MgLaZn$_2$Cd (I$\bar{4}$m2, no. 119) | r²SCAN | volume 22.4 Å³/atom
V3Sb (Pm-3n), on the lattice of V3Ge | PBEsol | lowest optical phonon at the zone centre (negative if imaginary) 133.6 cm⁻¹
body-centered cubic selenium hexafluoride | rev-vdW-DF2 (remark: doubtful: two programs disagree under rev-vdW-DF2) | volume 16.2 Å³/atom
Ga3Al2Bi2Sb3 (C2) | LDA | volume 29.0 Å³/atom
Hg$_4$Cd$_3$Se$_2$Te$_5$ (R3m, no. 160) | PET-OMat-S (machine-learned potential) | elastic constant C44 12.32 GPa | Poisson's ratio (Hill average) 0.324 | longitudinal speed of sound in a polycrystal 2.879 km/s | transverse speed of sound in a polycrystal 1.468 km/s | elastic Debye temperature 149.9 K
Cs3RbS2 (P-4m2) | PBEsol | formation energy -1.07 eV/atom
ErSc3In2N6 (P3m1) | r²SCAN | calculated band gap 0.72 eV
PdCoIn$_2$ (Fm$\bar{3}$m, no. 225) | MACE-MPA-0 (machine-learned potential) | formation energy -0.15 eV/atom
Ti$_2$NbCoIr$_2$Al$_6$ (Amm2, no. 38) | HSE06 | density of states within about 0.4 eV of the Fermi level 0.363 states/eV per atom | energy of mixing from Ti3CoIr2Al6 and Nb3CoIr2Al6 in the Cmmm structure -12.58 meV/atom
TaPd$_5$ (Cmmm, no. 65) | HSE06 | volume 15.1 Å³/atom
mercuric telluride (F$\bar{4}$3m, no. 216), uniaxial [111] strain of +1% | rev-vdW-DF2 | calculated band gap 0.00 eV [expt.: unstrained HgTe (F-43m): band gap 0.0 eV (300 K)]
Sc$_3$Zr (P4/mmm, no. 123) | PET-OMAD-S (machine-learned potential) | volume 23.1 Å³/atom
FrBrCl (C2/m, no. 12) | PBEsol | bulk modulus 9 GPa
Ca$_3$Ag$_2$Zn$_2$P$_4$ (P$\bar{3}$m1, no. 164) | PET-OMat-S (machine-learned potential) (remark: without LO-TO splitting) | highest zone-center phonon 288 cm-1
SnHg$_2$ZnS$_4$ (I$\bar{4}$2m, no. 121) | PBEsol | volume 25.1 Å³/atom
ordered GeAs$_{0.25}$P$_{0.75}$ (I4mm, no. 107), under an applied pressure of 3 GPa | MACE-MPA-0 (machine-learned potential) | lowest optical phonon at the zone centre (negative if imaginary) 80.46 cm⁻¹